Computed values

With r2SCAN-D4//ωB97X-D3(BJ), we obtain for gaseous Si(NHMe) (name: (methylamido)silicon) (remark: not checked against measurements; a ground state's spin is unsure; the ion is at best metastable) an adiabatic electron affinity of 0.20 eV and an anion vertical detachment energy of 0.44 eV.
With r2SCAN+rVV10, we obtain for the reaction CH3* + H* → CH4(g) (recombinative desorption) at an atom of a step's edge and the lower terrace's nearest (Si-CH3 and C-H) on otherwise H-covered 4H-SiC(000-1) with bilayer steps (2.62 nm² cell) (remark: not checked against measurements; a state with two lone dangling bonds may have a lower, spin-polarized form) a reaction energy (to the separated products) of 3.20 eV, a reaction energy (to the adsorbed products, before desorption) of 3.09 eV and a desorption energy of the gaseous product of 0.11 eV.
With r2SCAN, we obtain for an O atom (bonded to 2 In and 1 Zn at 1.90 to 2.22 Å) in amorphous In-Ga-Zn oxide (In:Ga:Zn = 2:1:2) (defect-free, quenched sample 4) (remark: such values missed their lab check; a learned potential made the glass; the sign means little, as η is near 1) a quadrupole coupling C_Q of ¹⁷O of 5.50 MHz and a field-gradient asymmetry η of 0.97.
With PBE0-D3(BJ)/SMD//B3LYP-D4 with 12 explicit outer waters, we obtain for the aqueous half-reaction [RuO2(H2O)4]²⁺ + 2 H⁺ + 2 e⁻ ⇌ [RuO(H2O)5]²⁺ (remark: the method's mean absolute error on like measurements is 0.19 V) a standard reduction potential vs SHE of 1.45 V.
Calculations on gaseous GeH2(NH2)⁻ (singlet, anion of: amidodihydridogermanium) with ωB97X-D3(BJ) yield a zero-point energy of 1.036 eV, a lowest harmonic wavenumber of 232 cm-1 and a highest harmonic wavenumber of 3593 cm-1.
Calculations on Ir(CH3C(O)CC(CH3)O)(acac)(ads) → Ir(acac)(ads) + CH3C(O)CC(CH3)O(ads) on Ir(111) (acac: acetylacetonate) with harmonic transition-state theory on RPBE//rev-vdW-DF2 yield a log10 of the forward rate constant in s⁻¹ (200 °C) of 6.8, a log10 of the forward rate constant in s⁻¹ (300 °C) of 8.2, a log10 of the forward rate constant in s⁻¹ (400 °C) of 9.1 and a log10 of the backward rate constant in s⁻¹ (300 °C, per site at unit coverages) of 4.1.
Calculations on interstitial molybdenum in alpha-Ge (dopant-favourable growth limit, μ_Mo − μ_Mo(elemental) = -0.43 eV) with r2SCAN with HSE06 band edges (remark: an unsure finite-size correction; a lower state may be missing; not checked against measurements) yield a formation energy with Fermi level at valence band top (charge +1) of 3.98 eV, a formation energy with Fermi level at valence band top (charge 0) of 4.35 eV, a formation energy with Fermi level at valence band top (charge -1) of 5.32 eV, a formation energy with Fermi level at valence band top (charge -2) of 6.62 eV and a formation energy with Fermi level in mid gap of 4.35 eV.
With rev-vdW-DF2//r2SCAN+rVV10, we obtain for the reaction Ta(NMe2)5 → C10H29N5Ta* + H* (by C-H scission; Ta(NMe2)5 = pentakis(dimethylamido)tantalum) at a full inhibitor layer of butanethiol (bound by BuSH → C4H9S* + ½ H2; 5.7 per nm²) on clean (0001) surface of ruthenium (lateral cell area: 1.57 nm²) (remark: not checked against measurements; a surface atom is drawn up, over an unknown barrier; from a constrained structure, not a true saddle) a transition-state energy (relative to the separated reactants) of 6.08 eV, an activation barrier (from the adsorbed state) of 6.64 eV and a shift of the transition-state energy by the inhibitor (inhibited less uninhibited surface, each at its best site) of 7.54 eV.
With PBEsol ΔSCF on r2SCAN+rVV10 geometries, we obtain for a C atom (in C2H5S; bonded to 2 H, C and S) of the adsorbed product of the step OH* + EtSH → SEt* + H2O on hydroxylated bixbyite In2O3(111) surface with 3.4 bridging OH groups per nm² (adsorbed at a surface density of 0.56 × 10¹⁴ per cm²) (remark: its lab check passed, but had no case like this; the product may have lower forms) a core-level C 1s binding energy (from the vacuum level of the adsorbate-free surface, calibrated to one measured line) of 289.63 eV.
Calculations on Pt(MeCp)Me3 adsorbed on Si(100)-(2×1), with one Cl on each dimer atom (not dissociated, surface concentration 0.85E14 cm-2) with HSE06-D3//r2SCAN+rVV10 (remark: not checked against measurements) yield an adsorption energy (negative if bound) of -0.57 eV.
Calculations on the gas-phase oxidative addition RhCp(CO) + H2O → RhHCp(OH)(CO) with PW6B95-D3(BJ)//ωB97X-D3(BJ) (remark: the same calculation in ωB97M-V missed its lab check on transition metals' reaction enthalpies) yield a reaction enthalpy at 298 K of -32.2 kJ/mol.
With transition-state theory on r2SCAN+rVV10 with PBEsol's prefactor, we obtain for a single Cu adatom at an A-type step on Cu(111) with Co in every other edge site (remark: this method missed its lab check on barriers; the added element's arrangement is assumed; the prefactor is assumed, and may be tenfold off) a rate per path of descending the step by exchange (25 °C) of 2.2e+07 s⁻¹, a rate per path of descending the step by exchange (100 °C) of 2.2e+08 s⁻¹, a rate per path of descending the step by exchange (250 °C) of 3e+09 s⁻¹ and a rate per path of descending the step by exchange (400 °C) of 1.3e+10 s⁻¹.
Calculations on electron-induced heterolytic cleavage of gas-phase GaF into the Ga cation and the F anion with CCSD(T)//ωB97X-D3(BJ) (remark: not checked against measurements) yield a thermochemical threshold energy at 0 K of 8.62 eV.
Calculations on interstitial copper (Cu(i)) diffusion in Ta in #229 with RPBE on r2SCAN geometries (remark: not checked against measurements; activation energies built on it missed their lab check) yield a migration barrier (in all three dimensions) of 0.03 eV.
Calculations on the reaction SiCl2CH3* → SiClCH3* + Cl* on Mo(110) with RPBE//rev-vdW-DF2 (remark: not checked against measurements) yield a reaction energy (each species adsorbed separately) of -0.45 eV.
With r2SCAN ΔSCF on r2SCAN+rVV10 geometries, we obtain for a Si atom (in H8NSi3; bonded to 2 H and N, and to O of the surface) of reacted trisilylamine (split into H8NSi3 (on O and Zn) and H (on Ga)) on bare amorphous InGaZnO4 (coverage 0.86 per nm²) (remark: not checked against measurements; one small patch, and a learned potential made the glass; other products may be lower) a core-level Si 2p3/2 binding-energy shift (relative to Si bonded to 3 H and N in gaseous SiH3(NSi2H6)) of 0.51 eV, an initial-state part of the Si 2p3/2 shift (relative to Si bonded to 3 H and N in gaseous SiH3(NSi2H6)) of 1.56 eV and a final-state (screening) part of the Si 2p3/2 shift (relative to Si bonded to 3 H and N in gaseous SiH3(NSi2H6)) of -1.05 eV.
With RPA@PBEsol//r2SCAN+rVV10, we obtain for AlMe3 adsorbed on α-quartz SiO2(0001) with 9.7 geminal silanols per nm² (coverage 0.70 per nm², intact) (remark: not checked against measurements; counts from the monomer, though the vapour can be largely dimers) an adsorption energy (negative if bound) of -0.76 eV.
With ωB97M-V/SMD//B3LYP-D4 with no outer waters, we obtain for the aqueous conversion of [Ge(HPO4)(OH)4]²⁻ (trigonal bipyramidal, singlet, ligand bound by 1 phosphoryl O, protonated at phosphoryl O) to [Ge(HPO4)(OH)4(H2O)]²⁻ (octahedral, singlet, ligand bound by 1 phosphoryl O, protonated at phosphoryl O) (balanced by liquid water; ligand, in any protonation state: phosphate) (remark: not checked against measurements) a standard Gibbs energy change at 25 °C of 26.8 kJ/mol.
With PBE0-D3(BJ)//ωB97X-D3(BJ), we obtain for gaseous RhI(CO)3 (name: tricarbonyliodorhodium) (remark: not checked against measurements; probably a little low, as the bonds to iodine come out too short) a vertical electron affinity of 1.32 eV and an anion vertical detachment energy of 2.61 eV.
Calculations on substitutional mercury on the gallium site in beta-Ga2O3 in #12 (Ga site type: 6 × O at mean 2.00 Å, spin polarization 2 μB at q = +1 and 1 μB at q = 0) with HSE06 (remark: such values missed their lab check) yield an emission width at 0 K (electron capture at charge +1) of 0.46 eV.
Calculations on the aqueous cleavage of the Si-O bond of Si(CH2CH2CF3)(OH)2-OSiH3 (a cluster model of a low-k film or a silane's monolayer) by F⁻ (3 additional explicit H₂O, etchant at 1 mol L⁻¹, associative reaction path) with LC-ωPBE-D3(BJ)/SMD//B3LYP-D4 (remark: this method missed its lab check; the change with temperature is unreliable) yield a log10 of the Eyring rate per bond in s⁻¹ (80 °C, 1 mol/L of etchant) of -0.3.
With CCSD(T)//ωB97X-D3(BJ), we obtain for the gas-phase DEA reaction CoHCl + e⁻ → CoH + Cl⁻ (remark: not checked against measurements; spin-contaminated) a thermochemical threshold energy at 0 K of 0.58 eV.
Calculations on the surface reaction CH3C_ads → CH3_ads + C_ads at the Si-terminated (10-12) surface of TaSi2 with rev-vdW-DF2 (remark: the surface itself rearranges) yield a C-C distance in the transition state (breaking bond) of 2.08 Å, a magnitude of the transition state's imaginary frequency (rigid slab) of 490 cm-1, a net Bader charge on the adsorbate in the transition state of -1.63 e and a zero-point correction to the forward barrier of -0.11 eV.
With DD-PBE0, we obtain for the peroxide state of self-trapped holes (charge +2) in amorphous In-Zn oxide with cation ratio In:Zn = 2:1 (VBM-site average, EF = E_CBM, vs. defect-free film) (remark: a learned potential made the glass; not checked against measurements, and a related check on crystals missed) a formation energy (charge +2) of 2.77 eV.